WC run on NaAgTlAlS4 (space group I-4) (remark: doubtful: it includes the strain energy of another functional's geometry) finished: formation energy = -0.72 eV/atom
mBJ run on KTlC2O6 (space group R-3) finished: onset energy of strong light absorption (abs. coeff. 10/μm) = 4.476 eV, reflectivity at 589 nm = 5.973 %, real part of the complex refractive index at 589 nm = 1.647, absorption index k at 589 nm = 0.000, real part of the complex refractive index at 193 nm = 1.610, absorption index k at 193 nm = 0.641
mTASK run on Cs2HgTe2 (space group C2/m) finished: theoretical band gap = 2.88 eV
SevenNet-l3i5 (machine-learned potential) run on Ti3Si (space group Fm-3m) finished: formation energy = -0.36 eV/atom
RS-DDH run on BaSrPb2S4 (space group P2/m), on the lattice of BaSrPb2Se4 finished: theoretical smallest direct gap = 2.518 eV
DFT (r2SCAN) run on Mg4Pd3Cd (space group R-3m) finished: volumetric mass density = 6.535 g/cm³, avg. NN distance r_NN = 2.726 angstrom, a = 4.553 angstrom, lattice parameter c = 22.46 angstrom, average of the 8 shortest interatomic distances from the Cd site = 2.860 angstrom
rVV10 run on Sc4Te3Se (space group Cmmm), uniaxial strain ∥ [100]: +2.4% finished: near-Fermi-level density of states (DOS, window half-width ≈ 0.2 eV) = 0.684 states/eV per atom, elastic strain energy = 2.419 meV per atom, tension-positive uniaxial stress = 1.341 GPa
DFT (r2SCAN) run on Fe4CoSn4 (space group I4/m) finished: net spin moment = 1.30 μ_B/atom